Calculations on the gas-phase dissociative electron attachment e⁻ + SbCl2(OMe) → SbCl(OMe)⁻ + Cl with CCSD(T)//ωB97X-D3(BJ) (remark: not checked against measurements) yield a thermochemical threshold at 0 K of 2.02 eV.